Simulation summary

| compound | space group | case | method | site-averaged isomer shift δIS (rel. to Ir metal) [mm/s] |
|---|---|---|---|---|
| Fe3Ir5 | Cmmm | 193Ir Mössbauer spectrum | r²SCAN | 0.43 |
| Ir₄WV₃ | Cmmm, #65 | Mössbauer hyperfine parameters of 193Ir | r²SCAN | 1.18 |
| Ir6Zn5Ga | Immm | 193Ir Mössbauer spectrum | r²SCAN | -1.20 |
| SnIrPu | P6̄2m, #189 | Mössbauer hyperfine parameters of 193Ir | r²SCAN | 0.95 |
| PdIr₅Y₆ | Immm, #71 | Mössbauer hyperfine parameters of 193Ir | r²SCAN | 1.53 |
| WCrIr6 | P-6m2 | 193Ir Mössbauer spectrum | r²SCAN | 0.49 |
| Ir₆RuTi | P4/mmm, #123 | Mössbauer hyperfine parameters of 193Ir | r²SCAN | 0.54 |
| Ir₂NbTaGe₂ | Pm, #6 | Mössbauer hyperfine parameters of 193Ir | r²SCAN | 1.28 |
| CuIr₃Ca₂Ge₄ | P4̄m2, #115 | Mössbauer hyperfine parameters of 193Ir | r²SCAN | 0.69 |
| Ir₃TiLa₂Ge₄ | P4̄m2, #115 | Mössbauer hyperfine parameters of 193Ir | r²SCAN | 0.43 |
| Ir₄Sr₇O₁₅ | P2₁, #4 | Mössbauer hyperfine parameters of 193Ir | r²SCAN | -0.79 |
| Ir₅ZrY₄ | P4/mmm, #123 | Mössbauer hyperfine parameters of 193Ir | r²SCAN | 1.38 |
| Ir₆FeCr₅ | Immm, #71 | Mössbauer hyperfine parameters of 193Ir | r²SCAN | 1.08 |
| Ir₂Hf₃Y | Pmc2₁, #26 | Mössbauer hyperfine parameters of 193Ir | r²SCAN | 2.36 |
| Ir₂Nb₃Ta₃ | Pmm2, #25 | Mössbauer hyperfine parameters of 193Ir | r²SCAN | 1.51 |
| Ir₁₃Y₄Si₉ | Pmmn, #59 | Mössbauer hyperfine parameters of 193Ir | r²SCAN | -0.13 |